1. monoclinic KPb2Cl5 in #14: HSE06+D3 (remark: it relaxed far from the starting structure; the highest polar mode's) zone-centre transverse optical phonon frequency 223 1/cm
2. rhombohedral Ba3V2O8 in #166: PBE+U (remark: the highest polar mode's) zone-centre transverse optical phonon frequency 840 1/cm
3. zinc-blende CdTe: PBE+D3 zone-centre transverse optical phonon frequency 141 1/cm; vs measured: zone-centre TO phonon 140 cm⁻¹ (single crystal, 293 K, polished on pitch, infrared reflectivity)
4. cubic CaF2: MS2 zone-centre transverse optical phonon frequency 254 1/cm; vs measured: zone-centre TO phonon 266 cm⁻¹ (fluorite, 298 K)
5. rock-salt PbSe in Fm-3m: PET-MAD, harmonic, on a structure that the potential relaxed and DFT didn't zone-centre transverse optical phonon frequency 46.5 1/cm; vs measured: zone-centre TO phonon 44 cm⁻¹ (300 K)
6. 2H-AlN: HSE06+D3 (remark: the highest polar mode's) zone-centre transverse optical phonon frequency 702 1/cm; vs measured: zone-centre TO phonon 667 cm⁻¹ (wurtzite, E1, whisker, Raman scattering)
7. zinc-blende InAs in F-43m: LDA zone-centre transverse optical phonon frequency 215 1/cm; vs measured: zone-centre TO phonon 217 cm⁻¹ (zincblende)
8. rhombohedral Sb2Te3 in R-3m: r2SCAN+D4 (remark: the highest polar mode's) zone-centre transverse optical phonon frequency 156 1/cm
9. zinc-blende ZnSe: optB88-vdW zone-centre transverse optical phonon frequency 198 1/cm; vs measured: zone-centre TO phonon 206 cm⁻¹ (cubic)
10. Si-I: revTPSS zone-centre transverse optical phonon frequency 513 1/cm, ω_LO(q → 0) 513 1/cm; vs measured: zone-centre TO phonon 520 cm⁻¹ (diamond, degenerate with LO, Raman), zone-centre LO phonon 520 cm⁻¹ (Raman scattering)
11. C in Fd-3m: LDA zone-centre transverse optical phonon frequency 1323 1/cm, ω_LO(q → 0) 1323 1/cm; vs measured: zone-centre TO phonon 1332 cm⁻¹ (diamond, 12C isotope, Raman), zone-centre LO phonon 1332 cm⁻¹ (diamond)
12. zinc-blende AlP in F-43m: r2SCAN0 zone-centre transverse optical phonon frequency 449 1/cm; vs measured: zone-centre TO phonon 54.62 meV (zincblende, 300 K)
13. B1 CaSe: r2SCAN+D3 zone-centre transverse optical phonon frequency 187 1/cm; vs measured: zone-centre TO phonon 168 cm⁻¹
14. naquite (FeSi): r2SCAN+D4 (remark: the highest polar mode's) zone-centre transverse optical phonon frequency 490 1/cm
15. rock-salt NaCl in #225: AM05 zone-centre transverse optical phonon frequency 151 1/cm; vs measured: zone-centre TO phonon 164 cm⁻¹ (300 K, reststrahlen frequency)
16. CsCl-type CsBr in Pm-3m: PET-OMat, harmonic, on a structure that the potential relaxed and DFT didn't zone-centre transverse optical phonon frequency 54.6 1/cm; vs measured: zone-centre TO phonon 75 cm⁻¹ (CsCl type)